Simulation summary

[PET-OMat-S (machine-learned potential)] YbAl2Si2 (P-3m1), (11-20) surface, 4.1 Å film: surface energy per unit area = 1.00 J m⁻²
[PBEsol] CdPd8Te6 (Pm), middle pair: density of electronic states g(E) within roughly 0.4 eV on either side of the Fermi level = 0.485 states/eV per atom, pair binding energy (negative = bound) = -0.034 eV
[r2SCAN] CoPdZn2 (P4/mmm), (110) surface plane, film thickness 8.2 Å: surface energy per unit area = 1.31 J m⁻²
[r2SCAN+SOC] Au2AgInSb (P3m1), (11-20) surface plane, film thickness 8.6 Å: calculated bandgap energy = 0.00 eV